In3CrO6 in R3 was studied in r²SCAN+U, where its smallest separation ΔE_min to the next band for near-edge hole states equals 0.07 eV, its smallest principal effective mass of holes equals 3.99 m0, its effective hole mass m_h* along the direction of largest mass equals 24.72 m0, its separation ΔE between the top valence band and the next lower band at the hole band edge equals 0.27 eV, its absolute CBM offset between spin channels equals 0.07 eV and its energy separation between the VBM and the opposite-spin valence band edge equals 0.98 eV.
Within HSE06, Cu2ZnHfTe4 in P-42m is found to have a calculated smallest valence-to-conduction band separation at the same k-point of 2.38 eV.
Within PBEsol, LiRaCl3 in R-3c is found to have an ion-clamped dielectric constant of 3.46, a lowest Γ-point optical vibrational wavenumber of 11 1/cm, a highest Γ-point phonon frequency including LO–TO splitting of 342 1/cm and an average frequency ω_avg of the polar lattice vibrations of 71 1/cm.
Ba2Si2HF in R3m was studied in r²SCAN, where its net magnetic moment μ equals 0.00 μB per atom.
Within r²SCAN+D4, LiICl2 in R-3m is found to have an average volume per atom of 26.8 Å^3/atom.
LiCd2Bi in P4/mmm was studied in r²SCAN, where its average volume per atom equals 23.0 Å^3/atom.
Sr3Sc2O5I2 in Cmmm was studied in r²SCAN, where its electronic contribution to the dielectric constant from r2SCAN equals 3.79.
Within r²SCAN, Na2CdZnF6 in R3 is found to have a calculated smallest valence-to-conduction band separation at the same k-point of 4.68 eV.
Within r²SCAN+rVV10, from the Fermi surface, Th3Pd4 in R-3 is found to have an average plasma frequency ω_p of 2.61 eV.
Within HSE06, orthorhombic perovskite CsPbCl3 is found to have a calculated smallest valence-to-conduction band separation at the same k-point of 3.13 eV and a calculated energy gap including spin-orbit interaction of 1.96 eV.
Within r²SCAN, YCuS2 in Pnma is found to have an ion-clamped dielectric constant of 7.18.
KBe2Br3Cl2 in C2 was studied in PBEsol, where its calculated electronic band gap equals 4.93 eV.
Within PBEsol, ThRuBi in F-43m is found to have an electrical resistivity of a square nanowire 8 nm wide at 300 K of 145.6 μΩ·cm.
Within r²SCAN+rVV10, CsHgScSe3 in Cmcm is found to have a volumetric mass density of 5.85 g/cc, a ΔE vs. competing phases of 41 meV per atom and a cohesion energy of 3.62 eV per atom.
Within PBEsol, ZrTeS in P-3m1 is found to have a room-temperature resistivity of 73.2 μΩ·cm.
K2PdC2 in P-3m1 was studied in r²SCAN, where its volumetric mass density equals 2.91 g/cc, its ΔE vs. competing phases equals -25 meV per atom and its cohesion energy equals 4.27 eV per atom.
Within r²SCAN, of the electrons alone, at long wavelengths, Cs2Sr2W3O12 in C2 is found to have a n of 1.657 and a birefringence δ of 0.029.
RbCuSe in P4/nmm was studied in DD-r²SCANH with spin-orbit coupling, where its calculated electronic band gap equals 1.66 eV.
Ta4BC3 in Cmcm was studied in PBEsol, where its volumetric mass density equals 14.50 g/cc and its DOS at the Fermi level equals 0.29 per eV per atom.
Within r²SCAN, Ge2O3 in R-3 is found to have a r²SCAN mean hole effective mass m_h* of 0.84 m0, an electron density-of-states effective mass of 5.30 m0, a minimum directional electron effective mass of 1.19 m0, a largest principal value of the conduction-band effective mass tensor of 1.68 m0, a splitting between the lowest and next conduction bands at the conduction band minimum of 0.67 eV and a m*_DOS,h of 0.84 m0.
Within r²SCAN, Sr2Cd2Zn in Immm is found to have a net magnetic moment μ of 0.00 μB per atom.
InTa(PO4)2 in P21/c was studied in r²SCAN, where its net magnetic moment μ equals 0.00 μB per atom.
Within r²SCAN, Cs2TiS3 in Cmcm is found to have an average volume per atom of 31.5 Å^3/atom.
Na9H4F5 in Immm was studied in HSE06+D3, where its calculated smallest valence-to-conduction band separation at the same k-point equals 6.05 eV and its ΔE vs. competing phases equals 5 meV per atom.